formula; space group; case; theory; remark; result
γ-Ti3O5; -; -; r2SCAN; -; "largest site-resolved magnetic moment 0.51 μ_B; magnetisation μ0M 0.27 T; absolute spin polarisation at the Fermi level 94 %; FM stabilisation energy against the most favourable competing order 4 meV per magnetic atom"
SnW12Mo11O48; Cmmm; -; r²SCAN+U; -; B0 231 GPa
ZrV2; P63/mmc; -; r2SCAN; -; heat of formation 0.05 eV per atom
wurtzite-derived MnGeN2; -; interstitial B (B_i); r2SCAN; with one N atom pushed out of its site, with the framework broken; binding energy for single-B insertion -2.84 eV
chalcopyrite MgGeSb2; -; (110) face; r²SCAN+rVV10; -; valence band maximum below the vacuum level 5.05 eV
wurtzite-derived Zn2SbN3; -; -; r2SCAN; -; clamped-ion permittivity ε∞ computed with the r2SCAN functional 7.39
CuP10; P-1; -; r²SCAN+rVV10; -; total magnetic moment per atom 0.00 Bohr magnetons per atom
M'-YTaO4; P2/c; Sr at the Y position (Sr_Y); r²SCAN, against HSE06's band edges; -; "acceptor ionisation energy (EA − EV) 0.83 eV; deepest defect transition level, from the nearer of the VBM and CBM 0.83 eV; photon energy ħω_max at the maximum of the defect emission band 3.51 eV; classical carrier capture barrier ΔEb 2.29 eV"
ZrGa; I4_1/amd; -; r2SCAN; -; total magnetic moment per atom 0.00 Bohr magnetons per atom
Sr3CuAg2; Pnma; -; r²SCAN+rVV10; -; "elongation of the crystal's equilibrium form 1.27; equilibrium crystal shape (ECS) flatness 1.062; Wulff area ratio A_{hkl}/A_total for the dominant form 42 %; average surface energy of the equilibrium crystal shape 0.62 J/m2; formation energy of a 5 nm nanoparticle -0.014 eV per atom; degree of sphericity of the equilibrium crystal habit 0.93"
MgNiO2; I4_1/amd; -; r²SCAN+U; -; B0 189 GPa
Ni5GeSe2; I4/mmm; -; r2SCAN; the magnetic order is undecided; total magnetic moment per atom 0.00 Bohr magnetons per atom